Computed values

Calculations on a pair made of a F substitutional on O and an O-site vacancy in quartz (SiO₂) [P3₂21] (charge 0, spin 1/2, about C1 symmetry, nucleus: Si with 2 O at 1.65 Å and 1 Si at 2.40 Å, part of the defect and with the most spin) with HSE06 (remark: the isotropic part lacks core polarization) yield a weakest principal silicon-29 hyperfine coupling of -538 MHz, a ²⁹Si A-tensor principal component of second-largest magnitude of -543 MHz and a largest-magnitude principal value of the ²⁹Si hyperfine tensor of -744 MHz.
Calculations on fluorine incorporated in place of oxygen in an amorphous oxide of In, Ga and Zn in the atomic ratio 2:1:3 (parent site O, CN = 3: Zn 1.89 Å, In 2.05 Å, In 2.12 Å, Fermi level: CBM, references: ½F₂, ½O₂) with r²SCAN (remark: a learned potential made the glass; not checked against measurements; one site in one model; in a larger cell the conduction band may take its electrons; includes a lasting rearrangement of the glass) yield an E_f (q = -1) of 0.57 eV.
With r2SCAN+rVV10, we obtain for a surface Ru atom (bonded to 6 Al and 4 Ru, and to Cl of the adsorbate; level with the adsorbate-free surface's top heavy atom; one of 2 alike) beside intact adsorbed MoO2Cl2 on pristine RuAl(110) (surface concentration Γ = 1.00 nm⁻²) (remark: partly dissociated, with a bond stretched by over 18%; at best metastable, as a reacted form is lower) a minimum Ru–Al bond length of 2.52 Å, a max. Ru-Al bond distance of 2.62 Å, a smallest bonded Ru–Ru distance of 2.87 Å, a maximum Ru–Ru bond length of 3.05 Å and a distance from surface Ru to the bonded Cl atom of the adsorbate of 2.68 Å.
Calculations on an O atom (bonded to 3 Hf at 2.02 to 2.12 Å; 4.2 Å into the amorphous HfO2 from the electrode's outer plane) in a stack of amorphous HfO2 and amorphous SiO2 between TiN(001) electrodes with 1.7 more O per nm² with r2SCAN ΔSCF (remark: atoms' shifts narrowly missed their lab check; one small model of the interface; the shift's zero is unsure by a few tenths of an eV) yield an O 1s XPS chemical shift referenced to the average binding energy of amorphous HfO₂ sites 3 to 5.5 Å from the metal of 0.20 eV.
Calculations on outward diffusion of H at the Ni/Si-terminated NiSi(111) surface (axes b < a < c, 1.3 H atoms/nm², from its most stable site up to 2.15 Å deep to that on the surface) with BEEF-vdW on rescaled rev-vdW-DF2 geometries (remark: not checked against measurements; a lower route may have been missed) yield an overall activation energy (no ZPE) of 0.00 eV.
Calculations on Rh(CH₂CHCH₂)(CH₂CHCH)* → Rh(CH₂CHCH₂)* + CH₂CHCH* on Al/Rh-terminated RhAl(110) with RPBE//rev-vdW-DF2 (remark: this method puts whole depositions too far uphill) yield a ΔE_rxn (species adsorbed separately) of 0.91 eV.
With r2SCAN-D4//ωB97X-D3(BJ), we obtain for the gas-phase dissociative electron attachment e⁻ + tBuSH → CH3C(CH2)(CH3)SH⁻ (as loosely held pieces) + H (parent molecule: tert-butanethiol) (remark: not checked against measurements) a thermodynamic threshold energy at 0 K of 1.96 eV.
Calculations on the reaction Hf* + 4 F* + 2 Hacac(g) → HfF2(acac)2(g) + 2 HF(g) at the added Hf atom (originally bonded to 6 F) on HfF₄(100) with one added HfF₄ unit (1.52 nm² surface cell) with HSE06-D3(BJ)//r2SCAN+rVV10 (remark: r2SCAN+rVV10 missed its lab check on which materials etch) yield an energy change of the overall reaction per etched atom of 1.14 eV.